gadolinium scandium aluminum oxide Gd11ScAl20O48 (F222), (010) slab / r²SCAN (remark: may be polar) / surface formation energy: 2.1 J m-2